Computed values

[AM05] Nb8AlGaGe2 [P422]: E_f = -0.36 eV atom⁻¹